* CsRbMg2As2 (P4mm): LDA formation energy -0.81 eV/atom